Within BEEF-vdW, PdCuPSeS [Cmc21] (on the lattice of PdCuAsSeS) is found to have a D(E) averaged from about 0.2 eV below to about 0.2 eV above EF of 0.401 states/eV per atom.

Within PBEsol, Pt₇Mn [I4/mmm] (+1% uniaxial strain along [110]) is found to have a V/N of 14.8 Å³/atom.

Within r²SCAN, NbTaScYO₈ [P2] is found to have a theoretical band gap of 4.15 eV.

Al₂NiCu₂B₂ [Cmmm] was studied in OFR2, where its theoretical band gap equals 0.00 eV.